Simulation summary

| crystal | system | method | remark | NQCC C_Q for ¹⁷O [MHz] |
|---|---|---|---|---|
| amorphous InGaZnO4 of low density (4.75 g/cm³) | O atom (bonded to 2 In and 2 Zn at 1.98 to 2.16 Å), defect-free, quenched sample 6 | r²SCAN with semicore states | such values missed their lab check; a learned potential made the glass | 2.11 |